Calculations on triclinic Al7 O48 Pt1 W12 (P1) with r²SCAN (remark: the magnetic order is undecided) yield a largest atomic moment of 0.49 μB, a magnetisation of 0.01 T and a lead of parallel spins over the best other order of 0.0 meV per magnetic atom.
Calculations on rhombohedral Bi15 O48 Sc16 W1 (R3) with r²SCAN (remark: the magnetic order is undecided) yield a largest atomic moment of 1.37 μB, a magnetisation of 0.03 T and a lead of parallel spins over the best other order of 0.0 meV per magnetic atom.
With r2SCAN+U, we obtain for Ruddlesden-Popper Sr3Cr2O7 (remark: the magnetic order is undecided) a largest atomic moment of 1.65 μB and a magnetisation of 0.00 T.
Calculations on orthorhombic Ba2 F5 (Ibam) with r2SCAN+rVV10 (remark: the magnetic order is undecided) yield a largest atomic moment of 0.34 μB, a magnetisation of 0.10 T, a size of the spin polarisation at Fermi level of 100 % and a lead of parallel spins over the best other order of 0.0 meV per magnetic atom.
Calculations on cubic Fe1 Ir7 (Fm-3m) with r²SCAN yield a largest atomic moment of 3.39 μB, a magnetisation of 0.00 T, a size of the spin polarisation at Fermi level of 0.00 % and a lead of parallel spins over the best other order of -100 meV per magnetic atom.
With r²SCAN, we obtain for cubic B6 Ni21 Sb2 (Fm-3m) a largest atomic moment of 0.55 μB, a magnetisation of 0.06 T, a size of the spin polarisation at Fermi level of 24 % and a lead of parallel spins over the best other order of 17 meV per magnetic atom.
With r²SCAN, we obtain for quadruple perovskite CaCu3Mn4O12 (Im-3) a largest atomic moment of 2.42 μB and a magnetisation of 0.57 T.
With r²SCAN, we obtain for trigonal F6 Ir1 Rb2 (P-3m1) a largest atomic moment of 0.52 μB, a magnetisation of 0.00 T and a lead of parallel spins over the best other order of -1 meV per magnetic atom.
Calculations on triclinic Cd7 Hg8 Ir1 Se8 Te8 (P1) with r2SCAN+rVV10 yield a largest atomic moment of 1.31 μB, a magnetisation of 0.00 T, a size of the spin polarisation at Fermi level of 0.00 % and a lead of parallel spins over the best other order of -27 meV per magnetic atom.
Calculations on triclinic Bi1 F48 Pb7 Rb24 (P1) with r²SCAN (remark: the magnetic order is undecided) yield a largest atomic moment of 0.16 μB, a magnetisation of 0.01 T and a lead of parallel spins over the best other order of 0.0 meV per magnetic atom.
With r²SCAN, we obtain for triclinic Al1 Ga1 Mn4 (P-1) a largest atomic moment of 3.61 μB, a magnetisation of 0.00 T and a size of the spin polarisation at Fermi level of 0.00 %.
Calculations on trigonal Al1 Co2 Fe2 Ni1 (P-3m1) with r²SCAN yield a largest atomic moment of 3.08 μB, a magnetisation of 1.67 T, a size of the spin polarisation at Fermi level of 65 % and a lead of parallel spins over the best other order of 107 meV per magnetic atom.
With r2SCAN+rVV10, we obtain for AgOF (Immm) a largest atomic moment of 0.47 μB, a magnetisation of 0.00 T and a lead of parallel spins over the best other order of -24 meV per magnetic atom.
Calculations on monoclinic Co2 In5 Sc2 Zr2 (P2/m) with r²SCAN yield a largest atomic moment of 1.07 μB, a magnetisation of 0.00 T, a size of the spin polarisation at Fermi level of 0.00 % and a lead of parallel spins over the best other order of -23 meV per magnetic atom.
Calculations on triclinic Ga1 O24 Pb7 Zr8 (P1) with B3LYP (remark: the magnetic order is undecided) yield a largest atomic moment of 0.13 μB and a magnetisation of 0.02 T.
Calculations on TlSr23Zr4O32 (Cmmm) with r2SCAN0 (remark: the magnetic order is undecided) yield a largest atomic moment of 0.21 μB and a magnetisation of 0.01 T.